DFT results

When F-43m ZnSe(110) on P-4m2 InGaP2(100) [zincblende (110)] is calculated with r²SCAN+rVV10 with dielectric-dependent hybrid r²SCAN band edges (remark: not checked against measurements), the barrier height for holes going from ZnSe to InGaP2 is -0.74 eV and the barrier height for electrons going from InGaP2 to ZnSe is 0.11 eV.

When a rhombohedral CuAlO2(01-12)/tetragonal Ba3In2O6(001) junction is calculated with r²SCAN+rVV10 with HSE06 band edges, the barrier height for holes going from CuAlO2 to Ba3In2O6 is 1.14 eV and the barrier height for electrons going from Ba3In2O6 to CuAlO2 is 2.52 eV.

We ran r²SCAN+rVV10 with dielectric-dependent hybrid r²SCAN band edges on a cubic CuBr(100)/cubic ZnS(100) junction, lattice match 2 (remark: not checked against measurements) and found that its barrier height for holes going from CuBr to ZnS is 1.26 eV and its barrier height for electrons going from ZnS to CuBr is -0.03 eV.

When R-3 CaSnO3(01-12) on R-3m RbSmO2(0001) is calculated with r²SCAN+rVV10 with HSE06 band edges (remark: 4f levels left out), the barrier height for holes going from CaSnO3 to RbSmO2 is -3.78 eV and the barrier height for electrons going from RbSmO2 to CaSnO3 is -3.86 eV.

When an orthorhombic Ta3N5(110)/tetragonal ZrSiO4(110) junction is calculated with r²SCAN+rVV10 with HSE06 band edges, the barrier height for holes going from Ta3N5 to ZrSiO4 is 2.87 eV and the barrier height for electrons going from ZrSiO4 to Ta3N5 is -1.38 eV.

When a cubic ZnTe(110)/tetragonal AlInAs2(100) [zincblende (110)] junction, lattice match 3 is calculated with r²SCAN+rVV10 with dielectric-dependent hybrid r²SCAN band edges (remark: this method missed its lab check), the barrier height for holes going from ZnTe to AlInAs2 is -0.11 eV and the barrier height for electrons going from AlInAs2 to ZnTe is 0.60 eV.

We ran r²SCAN+rVV10 with HSE06 band edges on a cubic CsCl(110)/cubic ZnRh2O4(110) junction and found that its barrier height for holes going from CsCl to ZnRh2O4 is -2.33 eV and its barrier height for electrons going from ZnRh2O4 to CsCl is 1.33 eV.

We ran r²SCAN+rVV10 with HSE06 band edges on P212121 Ag2GeO3(011) on P42/mnm MgF2(100) and found that its barrier height for holes going from Ag2GeO3 to MgF2 is 3.78 eV and its barrier height for electrons going from MgF2 to Ag2GeO3 is -4.61 eV.